First-principles data

Within GGA-PBEsol, a (0001)-oriented surface of Zn$_3$Mg$_4$ (P6$_3$/m, No. 176) (11.5 Å thick) is found to have a surface energy per unit area of 0.72 J/m^2.
Within r²SCAN, Sb substituting for Te in CuCo2Te4 (I41/amd) (1 in 16) is found to have a ΔE$_{sub}$ of 0.50 eV.
Al$_2$Cu$_2$Ni (R3m, No. 160) was studied in LDA, where its DOS within ~0.4 eV of E$_F$ equals 0.495 states/eV per atom.
The (101) surface of Rb4SSe (P4/mmm) (9.0 Å film) was studied in HISS, where its calculated minimum direct band gap equals 2.800 eV.